Computed values

formula & space group & method & result \\
\hline
WFe3 & Fm-3m & DFT (r2SCAN) & site moments (W) -0.45 μB \\
La4MgFe & Immm, no. 71 & DFT (r2SCAN) & site moments (Fe) 2.28 μB \\